Computed values

Calculations on CrGaNiO4 in P4_122 with r²SCAN+U yield a shear modulus of 90 GPa and an elastic modulus of 236 GPa.
With r²SCAN, at 300 K with vibrations, we obtain for antiperovskite CSnY3 a phonon-corrected volume V at 300 K from the r2SCAN meta-GGA of 23.56 Å^3/atom.